r²SCAN gives In3AlSe6 (R3) (biaxially strained by -0.75% in the (0001) plane) an out-of-plane strain ε⊥ for the (0001) orientation of 0.599 %.